Calculated properties

Within r²SCAN, Ca3OsN3 (space group P63/m, No. 176) is found to have a magnitude of the Os spin magnetic moment with spin-orbit coupling of 0.51 μ_B. Within r²SCAN, CrSbS2 (space group P21/m, No. 11) is found to have a magnitude of the Cr spin magnetic moment with spin-orbit coupling of 2.66 μ_B. Within r²SCAN, Hf2Co2Sn (space group P4/mbm, No. 127) is found to have a magnitude of the Co spin magnetic moment with spin-orbit coupling of 1.39 μ_B. Within r2SCAN+U, Cs2PuBr4 (space group I4/mmm, No. 139) is found to have a magnitude of the Pu spin magnetic moment with spin-orbit coupling of 5.35 μ_B and a total spin moment (SOC included) of 5.87 μB per formula unit.